Ru7Pd [Im-3m, #229] by LAK => near-Fermi-level density of states (DOS, window half-width ≈ 0.2 eV) 2.023 states/eV per atom
RuPtO4 [Cmmm, #65] by AM05 => near-Fermi-level density of states (DOS, window half-width ≈ 0.2 eV) 0.639 states/eV per atom
MoZn [P21/m, #11] by AM05 => near-Fermi-level density of states (DOS, window half-width ≈ 0.2 eV) 0.447 states/eV per atom, mean Fermi speed 4.217 10⁵ m/s
CoAuBi3 [P21/m, #11], +2% biaxial strain in the (001) plane by r2SCAN => near-Fermi-level density of states (DOS, window half-width ≈ 0.2 eV) 0.579 states/eV per atom, ΔE vs. the undeformed cell 4.842 meV atom⁻¹, mean biaxial stress (tension positive) 1.597 GPa
NbMo4Pt2Rh [P-4m2] by r2SCAN => near-Fermi-level density of states (DOS, window half-width ≈ 0.2 eV) 0.604 states/eV per atom
CrNi3Zn2 [P4/mmm, #123] by AM05 => near-Fermi-level density of states (DOS, window half-width ≈ 0.2 eV) 0.669 states/eV per atom
B3N2As [P3m1, #156], at 2 GPa by TASK => near-Fermi-level density of states (DOS, window half-width ≈ 0.2 eV) 0.066 states/eV per atom
CrB-type ScSi [Cmcm, #63] by TPSS => near-Fermi-level density of states (DOS, window half-width ≈ 0.2 eV) 0.522 states/eV per atom, mean Fermi speed 4.319 10⁵ m/s
A15 Mo3Ir, +2% uniaxial strain along [111], other dimensions held by PBEsol => near-Fermi-level density of states (DOS, window half-width ≈ 0.2 eV) 1.143 states/eV per atom, ΔE vs. the undeformed cell 7.957 meV atom⁻¹, uniaxial stress σ (positive in tension) 8.130 GPa
Sn2Si3C3 [Pm, #6] by PBEsol => near-Fermi-level density of states (DOS, window half-width ≈ 0.2 eV) 0.192 states/eV per atom, G_Hill 57.11 GPa, modulus of elasticity (Hill average) 143.0 GPa, νH 0.252, longitudinal wave speed cL in a polycrystal 5.889 km/s, transverse elastic wave velocity in the polycrystal 3.389 km/s
ScRhPt2 [P4/mmm, #123], +2% uniaxial strain along [100] by HISS => near-Fermi-level density of states (DOS, window half-width ≈ 0.2 eV) 0.549 states/eV per atom, mean Fermi speed 5.975 10⁵ m/s, ΔE vs. the undeformed cell 4.150 meV atom⁻¹, uniaxial stress σ (positive in tension) 4.580 GPa
ordered W0.25Mo0.75 [P4/nmm, #129] by r2SCAN (remark: doubtful) => near-Fermi-level density of states (DOS, window half-width ≈ 0.2 eV) 0.468 states/eV per atom
MgLu3O [Pm-3m, #221], +3% biaxial strain in the (111) plane, other dimensions held by r2SCAN => near-Fermi-level density of states (DOS, window half-width ≈ 0.2 eV) 0.544 states/eV per atom, ΔE vs. the undeformed cell 22.11 meV atom⁻¹, mean biaxial stress (tension positive) 5.334 GPa
ZrCo2P2 [P-3m1, #164], +3% uniaxial strain along [11-20] by HSE06 => near-Fermi-level density of states (DOS, window half-width ≈ 0.2 eV) 0.421 states/eV per atom, ΔE vs. the undeformed cell 8.403 meV atom⁻¹, uniaxial stress σ (positive in tension) 6.750 GPa
BaMg2AgIn [I4mm] by r2SCAN+SOC => near-Fermi-level density of states (DOS, window half-width ≈ 0.2 eV) 0.771 states/eV per atom
WZrS2Se2 [P3m1, #156], on the lattice of WVS2Se2 by r2SCAN => near-Fermi-level density of states (DOS, window half-width ≈ 0.2 eV) 0.230 states/eV per atom
WV2S6 [R-3] by HSE06 => near-Fermi-level density of states (DOS, window half-width ≈ 0.2 eV) 0.505 states/eV per atom
Sn5C3Ge2 [I-4m2] by WC => near-Fermi-level density of states (DOS, window half-width ≈ 0.2 eV) 0.155 states/eV per atom
Mg2RuCd [Imm2, #44] by r2SCAN => near-Fermi-level density of states (DOS, window half-width ≈ 0.2 eV) 0.503 states/eV per atom, mean Fermi speed 4.474 10⁵ m/s, unscreened plasma energy averaged over polarisation directions 4.322 eV, ρ0λ averaged over transport directions 13.63 10⁻¹⁶ Ω m²
ScPdF6 [P-1, #2] by HSE06 => near-Fermi-level density of states (DOS, window half-width ≈ 0.2 eV) 0.482 states/eV per atom
Co3Ga2Ge [Cmmm, #65] by rev-vdW-DF2 => near-Fermi-level density of states (DOS, window half-width ≈ 0.2 eV) 0.506 states/eV per atom, spin polarisation near the Fermi level 35.60 %, largest single-site spin moment (m_max) 0.527 μ_B
NiPSe [P3m1, #156], on the lattice of NiPTe by LDA => near-Fermi-level density of states (DOS, window half-width ≈ 0.2 eV) 0.355 states/eV per atom, mean Fermi speed 6.288 10⁵ m/s
Ti2VAu [P42/mmc] by r2SCAN => near-Fermi-level density of states (DOS, window half-width ≈ 0.2 eV) 0.761 states/eV per atom
TiRhAl2 [P4/mmm, #123], on the lattice of TiAgAl2 by LDA => near-Fermi-level density of states (DOS, window half-width ≈ 0.2 eV) 0.653 states/eV per atom, mean Fermi speed 3.586 10⁵ m/s
CsCl-type AuMg by r2SCAN+rVV10 => near-Fermi-level density of states (DOS, window half-width ≈ 0.2 eV) 0.268 states/eV per atom, mean Fermi speed 14.05 10⁵ m/s
Ti2GaN [R-3m, #166] by r2SCAN+rVV10 => near-Fermi-level density of states (DOS, window half-width ≈ 0.2 eV) 0.395 states/eV per atom, mean Fermi speed 3.626 10⁵ m/s
B19 VPt [Pmma, #51], +4.5% uniaxial strain along [001] by LAK => near-Fermi-level density of states (DOS, window half-width ≈ 0.2 eV) 1.066 states/eV per atom, mean Fermi speed 3.073 10⁵ m/s, ΔE vs. the undeformed cell 25.33 meV atom⁻¹, uniaxial stress σ (positive in tension) 11.76 GPa
SrLa [P-3m1], on the lattice of CaLa by r2SCAN-L => near-Fermi-level density of states (DOS, window half-width ≈ 0.2 eV) 1.333 states/eV per atom
NiPd4Al5 [P4/mmm], on the lattice of NiCu4Al5 by LDA => near-Fermi-level density of states (DOS, window half-width ≈ 0.2 eV) 0.315 states/eV per atom
Nb5Pd [Cmmm] by optPBE-vdW => near-Fermi-level density of states (DOS, window half-width ≈ 0.2 eV) 0.901 states/eV per atom
ZrTaNb2N4 [Pmm2, #25] by WC => near-Fermi-level density of states (DOS, window half-width ≈ 0.2 eV) 0.354 states/eV per atom
TiCuAl2 [P4/mmm, #123], on the lattice of ScCuAl2 by PBEsol => near-Fermi-level density of states (DOS, window half-width ≈ 0.2 eV) 0.527 states/eV per atom, mean Fermi speed 4.255 10⁵ m/s